DFT results

DFT-LDA predicts that the (100) surface of In3P2Sb (I-4m2) (4.3 Å film) has a calculated minimum direct energy gap of 0.938 eV.